Calculated properties

- wurtzite GaN (P63mc), Ge on N's site, charge +1, spin 1, about C3v symmetry, nucleus: Ga with 3 N at 1.94 Å and 1 Ge at 2.26 Å, 2.26 Å from the atom with the most spin: HSE06 hybrid DFT (remark: the isotropic part lacks core polarization) principal value of A(⁶⁹Ga) closest to zero -56.4 MHz, ⁶⁹Ga principal hyperfine coupling constant (second largest in magnitude) -56.4 MHz, largest-magnitude principal value of the ⁶⁹Ga hyperfine tensor -62.2 MHz
- β-Ga2O3 (C2/m), Mg on Ga's site, charge 0, spin 1/2, on the Ga site with 6 O at a mean 2.00 Å, about C1 symmetry, nucleus: Ga with 4 O at 1.81 to 1.86 Å, 3.29 Å from the atom with the most spin: HSE06 hybrid DFT (remark: the isotropic part lacks core polarization) principal value of A(⁶⁹Ga) closest to zero -4.89 MHz, ⁶⁹Ga principal hyperfine coupling constant (second largest in magnitude) -6.23 MHz, largest-magnitude principal value of the ⁶⁹Ga hyperfine tensor -6.56 MHz